DFT results

crystal & system & method & remark & result \\
\hline
wurtzite AlN with Ca on 25% of the cation sites and Ta on 12.5% of the cation sites & stress-free, one quasi-random Al30Ca12Ta6N48 cell & r2SCAN+rVV10 & - & mean Al charge state from Bader partitioning, positive for electron loss 2.48 e; mean Ta charge state from Bader partitioning, positive for electron loss 2.49 e; mean Ca charge state from Bader partitioning, positive for electron loss 1.43 e; mean N charge state from Bader partitioning, positive for electron loss -2.22 e \\
clean Si-Co-Si trilayer-terminated CoSi$_{2}$(111) & surface Si atom (bonded to 3 Co and 2 Si, and to Cl of the adsorbate; level with the adsorbate-free surface's top heavy atom) beside reacted SOCl2 (split into OS (on Co and Si) and 2 × Cl (on Co and Si)), surface concentration Γ = 0.91 nm⁻² & PBEsol ΔSCF on r2SCAN+rVV10 geometries & its lab check passed, but had no case like this; other products may be lower & binding energy of the Si 2p3/2 photoemission line (zero at the Fermi level, calibrated using one measured line) 99.63 eV; ΔE$_{B}$(Si 2p3/2) relative to the substrate line 0.05 eV \\
rutile TiO$_{2}$ & $\mathrm{Ag_{Ti}}$, spin magnetic moments of 1 and 0 μB in charge states 0 and -1, respectively, metastable in charge state 0 & HISS & the spin is unsure; depends on the cell's size; from an extrapolated curve; such barriers missed their lab check, and real ones can be far lower & ΔE$_{b}$ for electron capture, q = 0 (classical, from potential energy curves along the configuration coordinate) 1.24 eV \\
reaction MoBr4(g) + 2 chd(g) → Mo(s) + 2 C6H6(g) + 4 HBr(g) & chd: 1,3-cyclohexadiene & r2SCAN+rVV10//rev-vdW-DF2 & this method missed its lab check, putting depositions too far uphill & electronic contribution to the reaction energy 0.97 eV; free energy of reaction, ΔG$_{r}$, at 200 °C and a partial pressure of 1 bar for each gas -1.15 eV; free energy of reaction, ΔG$_{r}$, at 300 °C and a partial pressure of 1 bar for each gas -1.50 eV; free energy of reaction, ΔG$_{r}$, at 400 °C and a partial pressure of 1 bar for each gas -1.86 eV \\